DFT results

scalar-relativistic r2SCAN run on neutral Sr atom interacting with a neutral Nb atom in vacuum, lowest electronic state identified finished: ΔE from the lowest to the next-lowest electronic configuration found at R = 0.5 Å = 0.65 eV, ΔE from the lowest to the next-lowest electronic configuration found at R = 0.6 Å = 0.82 eV, ΔE from the lowest to the next-lowest electronic configuration found at R = 0.7 Å = 0.44 eV, ΔE from the lowest to the next-lowest electronic configuration found at R = 0.8 Å = 0.28 eV, ΔE from the lowest to the next-lowest electronic configuration found at R = 0.9 Å = 0.02 eV, ΔE from the lowest to the next-lowest electronic configuration found at R = 1 Å = 0.47 eV
scalar-relativistic r2SCAN run on neutral Zr atom interacting with a neutral Rh atom in vacuum, lowest electronic state identified finished: ΔE from the lowest to the next-lowest electronic configuration found at R = 1.3 Å = 0.03 eV, ΔE from the lowest to the next-lowest electronic configuration found at R = 1.4 Å = 0.20 eV, ΔE from the lowest to the next-lowest electronic configuration found at R = 1.5 Å = 0.23 eV, ΔE from the lowest to the next-lowest electronic configuration found at R = 1.6 Å = 0.12 eV, ΔE from the lowest to the next-lowest electronic configuration found at R = 1.8 Å = 0.01 eV, ΔE from the lowest to the next-lowest electronic configuration found at R = 2 Å = 0.38 eV
scalar-relativistic r2SCAN run on neutral Ne atom interacting with a neutral Pt atom in vacuum, lowest electronic state identified finished: ΔE from the lowest to the next-lowest electronic configuration found at R = 1.8 Å = 0.49 eV, ΔE from the lowest to the next-lowest electronic configuration found at R = 2 Å = 0.04 eV, ΔE from the lowest to the next-lowest electronic configuration found at R = 2.2 Å = 0.05 eV, ΔE from the lowest to the next-lowest electronic configuration found at R = 2.4 Å = 0.06 eV, ΔE from the lowest to the next-lowest electronic configuration found at R = 2.6 Å = 0.04 eV, ΔE from the lowest to the next-lowest electronic configuration found at R = 2.8 Å = 0.01 eV
scalar-relativistic r2SCAN run on neutral K atom interacting with a neutral Zn atom in vacuum, lowest electronic state identified finished: ΔE from the lowest to the next-lowest electronic configuration found at R = 0.4 Å = 0.69 eV, ΔE from the lowest to the next-lowest electronic configuration found at R = 0.5 Å = 0.37 eV, ΔE from the lowest to the next-lowest electronic configuration found at R = 0.6 Å = 0.85 eV, ΔE from the lowest to the next-lowest electronic configuration found at R = 1.2 Å = 0.98 eV, ΔE from the lowest to the next-lowest electronic configuration found at R = 1.3 Å = 0.87 eV, ΔE from the lowest to the next-lowest electronic configuration found at R = 1.4 Å = 0.77 eV
scalar-relativistic r2SCAN run on neutral Na atom interacting with a neutral Sb atom in vacuum, lowest electronic state identified finished: ΔE from the lowest to the next-lowest electronic configuration found at R = 1.3 Å = 0.38 eV, ΔE from the lowest to the next-lowest electronic configuration found at R = 1.4 Å = 0.28 eV, ΔE from the lowest to the next-lowest electronic configuration found at R = 1.5 Å = 0.15 eV, ΔE from the lowest to the next-lowest electronic configuration found at R = 1.6 Å = 0.05 eV, ΔE from the lowest to the next-lowest electronic configuration found at R = 1.8 Å = 0.55 eV, ΔE from the lowest to the next-lowest electronic configuration found at R = 2 Å = 0.15 eV
scalar-relativistic r2SCAN run on an isolated pair of neutral Br and Pb atoms, lowest electronic state found finished: ΔE from the lowest to the next-lowest electronic configuration found at R = 0.8 Å = 0.31 eV, ΔE from the lowest to the next-lowest electronic configuration found at R = 0.9 Å = 0.90 eV
scalar-relativistic r2SCAN run on neutral N atom interacting with a neutral Au atom in vacuum, lowest electronic state identified finished: ΔE from the lowest to the next-lowest electronic configuration found at R = 1.1 Å = 0.97 eV
scalar-relativistic r2SCAN run on neutral Zn atom interacting with a neutral Pt atom in vacuum, lowest electronic state identified finished: ΔE from the lowest to the next-lowest electronic configuration found at R = 0.35 Å = 0.16 eV, ΔE from the lowest to the next-lowest electronic configuration found at R = 0.4 Å = 0.03 eV, ΔE from the lowest to the next-lowest electronic configuration found at R = 0.45 Å = 0.37 eV, ΔE from the lowest to the next-lowest electronic configuration found at R = 1.3 Å = 0.85 eV, ΔE from the lowest to the next-lowest electronic configuration found at R = 1.4 Å = 0.95 eV, ΔE from the lowest to the next-lowest electronic configuration found at R = 2 Å = 0.64 eV
scalar-relativistic r2SCAN run on an isolated pair of neutral C and Ru atoms, lowest electronic state found finished: ΔE from the lowest to the next-lowest electronic configuration found at R = 0.15 Å = 0.24 eV, ΔE from the lowest to the next-lowest electronic configuration found at R = 0.2 Å = 0.42 eV, ΔE from the lowest to the next-lowest electronic configuration found at R = 1.1 Å = 0.77 eV, ΔE from the lowest to the next-lowest electronic configuration found at R = 1.2 Å = 0.49 eV, ΔE from the lowest to the next-lowest electronic configuration found at R = 1.3 Å = 0.25 eV, ΔE from the lowest to the next-lowest electronic configuration found at R = 1.4 Å = 0.04 eV
scalar-relativistic r2SCAN run on neutral Al atom interacting with a neutral Kr atom in vacuum, lowest electronic state identified finished: ΔE from the lowest to the next-lowest electronic configuration found at R = 0.6 Å = 0.29 eV, ΔE from the lowest to the next-lowest electronic configuration found at R = 0.7 Å = 0.44 eV, ΔE from the lowest to the next-lowest electronic configuration found at R = 0.8 Å = 0.20 eV, ΔE from the lowest to the next-lowest electronic configuration found at R = 0.9 Å = 0.33 eV, ΔE from the lowest to the next-lowest electronic configuration found at R = 1 Å = 0.87 eV, ΔE from the lowest to the next-lowest electronic configuration found at R = 2.8 Å = 0.85 eV
scalar-relativistic r2SCAN run on neutral Zr atom interacting with a neutral Ba atom in vacuum, lowest electronic state identified finished: ΔE from the lowest to the next-lowest electronic configuration found at R = 2 Å = 0.19 eV, ΔE from the lowest to the next-lowest electronic configuration found at R = 2.2 Å = 0.05 eV, ΔE from the lowest to the next-lowest electronic configuration found at R = 2.4 Å = 0.03 eV, ΔE from the lowest to the next-lowest electronic configuration found at R = 2.6 Å = 0.09 eV
scalar-relativistic r2SCAN run on neutral S atom interacting with a neutral Zr atom in vacuum, lowest electronic state identified finished: ΔE from the lowest to the next-lowest electronic configuration found at R = 1 Å = 0.46 eV, ΔE from the lowest to the next-lowest electronic configuration found at R = 1.1 Å = 0.14 eV, ΔE from the lowest to the next-lowest electronic configuration found at R = 1.2 Å = 0.05 eV, ΔE from the lowest to the next-lowest electronic configuration found at R = 1.3 Å = 0.09 eV, ΔE from the lowest to the next-lowest electronic configuration found at R = 1.4 Å = 0.05 eV, ΔE from the lowest to the next-lowest electronic configuration found at R = 1.5 Å = 0.26 eV
scalar-relativistic r2SCAN run on neutral Ba atom interacting with a neutral Ta atom in vacuum, lowest electronic state identified finished: ΔE from the lowest to the next-lowest electronic configuration found at R = 1.6 Å = 0.17 eV, ΔE from the lowest to the next-lowest electronic configuration found at R = 1.8 Å = 0.11 eV, ΔE from the lowest to the next-lowest electronic configuration found at R = 2.2 Å = 0.17 eV, ΔE from the lowest to the next-lowest electronic configuration found at R = 2.4 Å = 0.17 eV, ΔE from the lowest to the next-lowest electronic configuration found at R = 2.6 Å = 0.26 eV
scalar-relativistic r2SCAN run on an isolated pair of neutral He and Cr atoms, lowest electronic state found finished: ΔE from the lowest to the next-lowest electronic configuration found at R = 0.05 Å = 0.01 eV, ΔE from the lowest to the next-lowest electronic configuration found at R = 0.07 Å = 0.12 eV, ΔE from the lowest to the next-lowest electronic configuration found at R = 0.1 Å = 0.46 eV, ΔE from the lowest to the next-lowest electronic configuration found at R = 0.125 Å = 0.77 eV, ΔE from the lowest to the next-lowest electronic configuration found at R = 0.15 Å = 0.39 eV, ΔE from the lowest to the next-lowest electronic configuration found at R = 0.2 Å = 0.51 eV
scalar-relativistic r2SCAN run on neutral Ne atom interacting with a neutral Lu atom in vacuum, lowest electronic state identified finished: ΔE from the lowest to the next-lowest electronic configuration found at R = 2.2 Å = 0.05 eV, ΔE from the lowest to the next-lowest electronic configuration found at R = 2.4 Å = 0.01 eV, ΔE from the lowest to the next-lowest electronic configuration found at R = 2.6 Å = 0.04 eV, ΔE from the lowest to the next-lowest electronic configuration found at R = 2.8 Å = 0.05 eV, ΔE from the lowest to the next-lowest electronic configuration found at R = 3 Å = 0.04 eV, ΔE from the lowest to the next-lowest electronic configuration found at R = 3.25 Å = 0.03 eV
scalar-relativistic r2SCAN run on neutral Na atom interacting with a neutral Cr atom in vacuum, lowest electronic state identified finished: ΔE from the lowest to the next-lowest electronic configuration found at R = 0.7 Å = 0.25 eV, ΔE from the lowest to the next-lowest electronic configuration found at R = 0.8 Å = 0.27 eV, ΔE from the lowest to the next-lowest electronic configuration found at R = 0.9 Å = 0.65 eV, ΔE from the lowest to the next-lowest electronic configuration found at R = 1 Å = 0.95 eV, ΔE from the lowest to the next-lowest electronic configuration found at R = 1.1 Å = 0.51 eV, ΔE from the lowest to the next-lowest electronic configuration found at R = 1.2 Å = 0.20 eV